DFT results

## LaTi2Ga2 (space group I4/mmm)
LAK results
magnetic moment: 0.47 μB per atom

## Rb2K2SeS (space group Pmn2_1), +1% (010) biaxial strain, out-of-plane dimension fixed
r²SCAN results
remark: without LO-TO splitting
highest optical phonon frequency at Γ: 183 cm⁻¹

## HfBi2 (space group P4/nmm)
SevenNet-l3i5 (machine-learned potential) results
lowest zone-centre optic mode frequency (negative when imaginary): 35.00 cm⁻¹

## MgCd2BeS4 (space group Pm)
r2SCAN+D4 results
lowest zone-centre optic mode frequency (negative when imaginary): 38.94 cm⁻¹
orientationally averaged electronic relative permittivity εr,∞: 4.875
orientationally averaged refractive index in the long-wavelength limit: 2.208